Simulation summary

InTi7 (space group Fm-3m) by MS-B86bl => formation energy -0.03 eV per atom
CaGaN (space group P4/nmm) by PBEsol => formation energy -0.82 eV per atom
AsBiLi6 (space group P-6m2) by r2SCAN => formation energy -0.72 eV per atom
ScCuGe (space group P-62m) by r2SCAN+rVV10 => formation energy -0.72 eV per atom
ordered Ti3Mo0.5W0.5Co2 (space group I4/mmm) by revTPSS (remark: doubtful: it includes the strain energy of another functional's geometry) => formation energy -0.26 eV per atom
Al3NiRhRu (space group P4mm) by r2SCAN+rVV10 => formation energy -0.87 eV per atom
GeNbY (space group P4/nmm) by WC (remark: doubtful: it includes the strain energy of another functional's geometry) => formation energy -0.70 eV per atom
Cs2F6NaW (space group Fm-3m) by PET-MAD-S 1.6 (machine-learned potential) => formation energy -2.64 eV per atom
ordered K0.5Na0.5GaSi (space group P4mm) by LDA => formation energy -0.06 eV per atom
AgNaO2 (space group C2/c) by SevenNet-l3i5+D3(BJ) (machine-learned potential) => formation energy -0.63 eV per atom
Sc2Zn (space group I4/mmm) by r2SCAN => formation energy -0.25 eV per atom
NZr2 (space group Pnnm) by LDA (remark: doubtful: it includes the strain energy of another functional's geometry) => formation energy -1.53 eV per atom
AgMg6Rh (space group I4/mmm) by r2SCAN => formation energy -0.20 eV per atom
B4FeRe3 (space group Pm) by PET-OMat-S (machine-learned potential) => formation energy -0.18 eV per atom
NbRu6Si4W (space group I4/mmm) by PBEsol => formation energy -0.55 eV per atom
A15 Mo3Sn by r2SCAN => formation energy 0.06 eV per atom
Pd3Sc2Y (space group P4/mmm) by rev-vdW-DF2 => formation energy -0.90 eV per atom
BeCdS4Zn2 (space group P3m1) by LDA => formation energy -0.86 eV per atom
ordered Nb2CSe0.5S0.5Te (space group Cm) by vdW-DF2 => formation energy -0.65 eV per atom
CaIO6Rh (space group P312) by PBEsol => formation energy -1.28 eV per atom
S2Se3Sn4Sr (space group Immm) by r2SCAN => formation energy -0.80 eV per atom
Cd5SSe2Te2 (space group R3m) by LDA => formation energy -0.38 eV per atom
InAl2PAs2 (space group P3m1) by PBEsol => formation energy -0.36 eV per atom
CdHgO3Zn (space group P1) by HSE06 => formation energy -0.87 eV per atom
AgAlCuSc (space group F-43m) by LAK => formation energy -0.26 eV per atom
IrPt3 (space group Pmmm) by OFR2 => formation energy 0.06 eV per atom
Fe2LaSi (space group R-3m) by PBEsol => formation energy -0.38 eV per atom
Fe4NbSc (space group F-43m) by HSE06 => formation energy -0.06 eV per atom
OPb4S7 (space group P1) by rev-vdW-DF2 (remark: doubtful: it includes the strain energy of another functional's geometry) => formation energy -0.47 eV per atom
LiPbRhZr (space group F-43m) by PBEsol => formation energy -0.56 eV per atom
CdO3Sn (space group Cmcm) by r2SCAN+rVV10 => formation energy -1.65 eV per atom
O6PbSnTi2 (space group Amm2) by mBEEF => formation energy -2.51 eV per atom